| Compound | Space group | System | Method | Remark | Specific surface energy [J m⁻²] |
|---|---|---|---|---|---|
| Ti2Pt3Zn(1 0 0) surface | C2/m | 8.2 Å slab | SOGGA | doubtful: it includes the strain energy of another functional's geometry | 2.22 |